Simulation summary

| crystal | space group | case | method | remark | result |
|---|---|---|---|---|---|
| tetragonal InAlSb₂ | P4̄m2 | +2% biaxial strain in the (001) plane, other dimensions held | r2SCAN meta-GGA | - | theoretical electronic band gap 0.68 eV |
| AgZn3InTe5 | P1 | - | r2SCAN meta-GGA | - | formation enthalpy -0.47 eV atom⁻¹ |
| Cd3SSe2 | Cm | - | PBEsol+D3(BJ) | - | theoretical electronic band gap 0.54 eV |
| orthorhombic TaP | Cmcm | - | DFT (PBEsol) | doubtful | lowest optical phonon frequency at Γ (imaginary shown as negative) 85.16 1/cm |